AgIn (Pm) by LDA → density of states within about 0.4 eV of the Fermi level 0.322 states/eV per atom
C16 NiZr2(101) surface (I4/mcm), 6.1 Å thick film by r2SCAN → density of states within about 0.2 eV of the Fermi level 1.112 states/eV per atom